Simulation summary

According to Boltzmann equation in r2SCAN+U, KNaMnO2 (C2/m) (temperature: 300) has a mean phonon Γ/ω at 300 K (r2SCAN+U BTE) of 2.83 % and a relative contribution of phonon coherences to the lattice thermal conductivity at 300 K (BTE, r2SCAN+U) of 6.79 %.